{"formula": "gaseous PH2⁺", "case": "singlet, cation of: phosphorus dihydride", "xc": "ωB97X-D3(BJ)", "zero-point energy [eV]": 0.374}
{"formula": "reaction Al(CH3)3* → Al(CH3)2* + CH3* on Al-terminated θ-CuAl2(001) precovered with 2.2 dmap per nm²", "case": "1.83 nm² cell, dmap: 1-dimethylamino-2-propoxide", "xc": "optB88-vdW//rev-vdW-DF2", "remark": "the same calculation in rev-vdW-DF2 missed its lab check on clean surfaces' barriers; the surface itself rearranges; the layer rearranges into a higher form than its reference, and a lower one may exist; getting through the layer probably has a higher barrier; it binds differently on the clean surface; the clean surface's cell may differ in width", "energy of the transition state less that on the clean surface, both relative to the gas [eV]": 0.57}